Compound & Space group & Case & Functional & Remark & Result \\
\hline
murashkoite (FeP) & - & +2.25% shear, axes [010] and [001] & PW91 & - & net magnetization 0.00 μ_B/atom \\
Re₂N₃F₃ & C2 & +1.5% [001] uniaxial strain & GGA-PBEsol & doubtful & D(E) averaged from about 0.2 eV below to about 0.2 eV above EF 0.126 states/eV per atom \\
Li₂Nb₄O₁₁ (lithium niobium oxide) & C2/m & - & PBE+D3(BJ) & - & lattice parameter a 15.60 Å; length of lattice vector b 3.742 Å; lattice constant c 9.457 Å; volumetric mass density 4.122 g/cc; nearest-neighbor distance averaged over all atoms 1.842 Å; β (conventional cell) 125.0 ° \\
matlockite-type SrFBr & - & -3% [110] uniaxial strain & PBE+D3(BJ) & - & effective mass of electrons 0.34 m0 \\
CsCl-type LiAg & Pm-3m & - & PW91 & - & D(E) averaged from about 0.2 eV below to about 0.2 eV above EF 0.288 states/eV per atom \\
Ca₃Mg₃N₄ (calcium magnesium nitride) & P2/m & - & PET-OMat-S (machine-learned potential) & - & bulk elastic modulus 74 GPa \\
Hf₃ZrCN₃ & Pm & - & GGA-PBEsol & - & lattice parameter a 5.428 Å; length of lattice vector b 3.157 Å; lattice constant c 5.457 Å; volumetric mass density 12.09 g/cc; nearest-neighbor distance averaged over all atoms 2.257 Å; β (conventional cell) 90.07 ° \\
Pb2ZrNbO6 & Pmm2 & - & optB88-vdW & - & formation energy from the elements -2.55 eV atom⁻¹ \\